Computed values

tetragonal CaZr₂Ir₃ (space group P4/mmm, #123); r2SCAN; elastic constant (C11) 157 GPa; elastic constant (C12) 126 GPa; elastic constant (C13) 108 GPa; elastic constant (C33) 190 GPa; elastic constant (C44) 54.6 GPa; elastic constant (C66) 66.2 GPa
monoclinic Sr₄Mg₃Pd₂ (space group C2/m, #12); r2SCAN; elastic constant (C46) -3.5 GPa
triclinic Ba₂(C₃O₃N₃)(OCN) (space group P-1, #2); r2SCAN; elastic constant (C45) 4.1 GPa; elastic constant (C46) -5.4 GPa; elastic constant (C56) -5.0 GPa
monoclinic Ag₅Hg₄P₈Cl₅ (space group C2/m, #12); r2SCAN; elastic constant (C44) 11.6 GPa; elastic constant (C55) 14.1 GPa; elastic constant (C66) 34.9 GPa; elastic constant (C15) -3.2 GPa; elastic constant (C25) 2.4 GPa; elastic constant (C35) 2.2 GPa
monoclinic V₃CrC (space group C2/m, #12); r2SCAN; elastic constant (C11) 340 GPa; elastic constant (C12) 109 GPa; elastic constant (C13) 79.8 GPa; elastic constant (C22) 386 GPa; elastic constant (C23) 91.8 GPa; elastic constant (C33) 361 GPa
tetragonal SrMg₂IrZn (space group P4/mmm, #123); r2SCAN; elastic constant (C11) 137 GPa; elastic constant (C12) 10.5 GPa; elastic constant (C13) 22.1 GPa; elastic constant (C33) 154 GPa; elastic constant (C44) 7.9 GPa; elastic constant (C66) 1.9 GPa
orthorhombic RuIrO₄ (space group Cmmm, #65); r2SCAN; elastic constant (C44) 127 GPa; elastic constant (C55) 110 GPa; elastic constant (C66) 29.6 GPa
LaRu3Si2 (space group P6/mmm); r2SCAN; elastic constant (C11) 313 GPa; elastic constant (C12) 95.1 GPa; elastic constant (C13) 128 GPa; elastic constant (C33) 325 GPa; elastic constant (C44) 119 GPa
triclinic BaAl₂SiS₆ (space group P1, #1); r2SCAN; elastic constant (C44) 23.5 GPa; elastic constant (C55) 12.3 GPa; elastic constant (C66) 21.2 GPa; elastic constant (C14) 5.0 GPa; elastic constant (C15) -0.3 GPa; elastic constant (C16) 3.6 GPa
orthorhombic La₅Bi₄Te (space group Immm, #71); r²SCAN+rVV10; elastic constant (C11) 94.3 GPa; elastic constant (C12) 14.0 GPa; elastic constant (C13) 55.9 GPa; elastic constant (C22) 138 GPa; elastic constant (C23) 14.0 GPa; elastic constant (C33) 93.1 GPa
orthorhombic Ba₃AlS₄Cl (space group Pnma, #62); r²SCAN+rVV10; elastic constant (C44) 28.0 GPa; elastic constant (C55) 21.4 GPa; elastic constant (C66) 21.0 GPa
rhombohedral NpO₂F₂ (neptunyl fluoride) (space group R-3m, #166); r²SCAN+rVV10; elastic constant (C11) 166 GPa; elastic constant (C12) 124 GPa; elastic constant (C13) 8.0 GPa; elastic constant (C33) 17.9 GPa; elastic constant (C44) 14.8 GPa; elastic constant (C14) 5.0 GPa
BaFeSi (space group Cmcm); r²SCAN+rVV10 (remark: elastically unstable); elastic constant (C44) 3.7 GPa; elastic constant (C55) 24.3 GPa; elastic constant (C66) -4.7 GPa
orthorhombic ZnSnSbP (space group I2₁2₁2₁, #24); r²SCAN+rVV10; elastic constant (C11) 88.8 GPa; elastic constant (C12) 47.0 GPa; elastic constant (C13) 44.9 GPa; elastic constant (C22) 90.3 GPa; elastic constant (C23) 44.7 GPa; elastic constant (C33) 92.1 GPa
monoclinic La₃CF₅ (space group C2/c, #15); r2SCAN; elastic constant (C11) 142 GPa; elastic constant (C12) 56.2 GPa; elastic constant (C13) 56.8 GPa; elastic constant (C22) 135 GPa; elastic constant (C23) 67.6 GPa; elastic constant (C33) 138 GPa
Cs3La(N3)6 (space group P-1); r2SCAN; elastic constant (C44) 8.4 GPa; elastic constant (C55) 11.8 GPa; elastic constant (C66) 7.0 GPa; elastic constant (C14) -1.7 GPa; elastic constant (C15) -4.3 GPa; elastic constant (C16) 0.2 GPa